Simulation summary

At the r2SCAN+rVV10 with HSE06 band edges level, the K_Ba defect in BaB2Se4 (space group No. 9) (remark: further charges may be stable) shows a unpaired electrons (charge 0) of 1 and a unpaired electrons (charge -1) of 0.00.

At the DFT-r2SCAN level, AuPt4Ca5 (001) (space group No. 123) (top layer Ca, then Pt, Ca, Pt, Ca, Pt, Ca and Pt) shows a work function of 3.0 eV.

According to DFT-r2SCAN, diffusion of interstitial Li in ordered Si0.5Ge0.5 (ordered zinc-blende, q=+1) has a migration barrier (in all three dimensions) of 0.58 eV.

At the DFT-HSE06 level, a random alloy of Sr1.1Ba1.9V2O8 (space group R-3m) shows a calculated band gap of 5.3 eV.